First-principles data

Q: What does r2SCAN give for Ti3VAl2C2 in #156?
A: The E_form is -0.7 eV atom⁻¹.